## Ba2InO4 (I4/mmm), (100) surface, 10.5 Å film
DFT-PBEsol results
density of states within about 0.2 eV of the Fermi level: 1.212 states/eV per atom

## Sc5BiTe4(010) slab (Immm, no. 71), 11.7 Å film
DFT-r2SCAN results
density of states within about 0.2 eV of the Fermi level: 0.666 states/eV per atom

## Ti2Nb2C3N (R-3m, no. 166)
DFT-HSE06 results
density of states within about 0.2 eV of the Fermi level: 0.275 states/eV per atom

## RhCo2Pt (I-4m2), (100) surface, 5.5 Å film
DFT-HSE06 results
density of states within about 0.2 eV of the Fermi level: 0.354 states/eV per atom
largest spin moment on one atom: 2.474 μB

## Fe4CoAl2(0001) slab (R-3m, no. 166), 11.5 Å film
DFT-PBEsol results
density of states within about 0.2 eV of the Fermi level: 0.764 states/eV per atom
spin polarisation near the Fermi level: 5.13 %
largest spin moment on one atom: 2.598 μB

## Ca2CuFeO3Se(100) slab (P4/nmm, no. 129), 5.7 Å film
DFT-r2SCAN results
density of states within about 0.2 eV of the Fermi level: 0.137 states/eV per atom
largest spin moment on one atom: 3.787 μB

## La4YGa5 (P4/mmm, no. 123)
DFT-r2SCAN results
density of states within about 0.2 eV of the Fermi level: 0.503 states/eV per atom

## Sc2Mn2Ga2C (C2/m), (100) surface, 4.3 Å film
r²SCAN+rVV10 results
density of states within about 0.2 eV of the Fermi level: 0.588 states/eV per atom
spin polarisation near the Fermi level: 37.15 %
largest spin moment on one atom: 3.658 μB

## FeAuSb4(010) slab (P2_1/c, no. 14), 9.6 Å film
DFT-HSE06 results
density of states within about 0.2 eV of the Fermi level: 0.180 states/eV per atom

## CoPd3 (I4/mmm, no. 139)
WC results
density of states within about 0.2 eV of the Fermi level: 1.115 states/eV per atom
mean Fermi velocity: 3.006 10⁵ m/s
spin polarisation near the Fermi level: -59.74 %
largest spin moment on one atom: 2.080 μB
expt.: CoPd3 (phase not stated): ordered moment = 2 μB (for Co, neutron diffraction)

## Ir3Zn2 (R-3m, no. 166)
DFT (LDA) results
density of states within about 0.2 eV of the Fermi level: 0.642 states/eV per atom

## La3Ni2Ge2(100) slab (Immm, no. 71), 8.5 Å film
DFT-HSE06 results
density of states within about 0.2 eV of the Fermi level: 0.594 states/eV per atom